First-principles data

Formula	Space group	Case	Theory	Remark	Maximum zone-center phonon frequency (no LO-TO splitting) [cm-1]
Zr₂ZnAl	Pmmm	-	GGA-PBEsol	without LO-TO splitting	294
Al4P3As	R3m	on the lattice of Ga4P3As	r²SCAN	without LO-TO splitting	471
Cu₄Si	I4/m	-	GGA-PBEsol	without LO-TO splitting	276
CsReCl₆	R-3m	-	MACE-MPA-0 (machine-learned potential)	without LO-TO splitting	347
Rb2K2Zn2SnSi	Amm2	-	MACE-MPA-0 (machine-learned potential)	without LO-TO splitting	306
NiAl2Se4	C2/m	-	SevenNet-l3i5 (machine-learned potential)	not the ground state; without LO-TO splitting	311
Li₂HgSiS₃Se	Cm	-	GGA-PBEsol	without LO-TO splitting	520
NiTl₂F₆	P-3m1	-	GGA-PBEsol	without LO-TO splitting	589
MgLa₂Zn₃Al₄	P-4m2	-	GGA-PBEsol	without LO-TO splitting	335
In₅Al₂As₃Sb₄	R3m	-	PET-OMAD-S (machine-learned potential)	without LO-TO splitting	343
Cu2ZnGeS4	P-42m	-	PET-OMAD-S (machine-learned potential)	without LO-TO splitting	343
B₆PN₃Sb₂	P3m1	-	PET-OMat-S (machine-learned potential)	without LO-TO splitting	1129
Sr4Al5Zn	Amm2	-	GGA-PBEsol	doubtful: it relaxed to a cell whose proportions differ from the given one's by over 8%; without LO-TO splitting	314
CoAg	P4/nmm	-	EAM (force field)	without LO-TO splitting	257
Zr₂PtNiSi₄	Pm	-	PET-OMat-S (machine-learned potential)	without LO-TO splitting	363
FeCo₂Pt	P4/mmm	-	EAM (force field)	without LO-TO splitting	274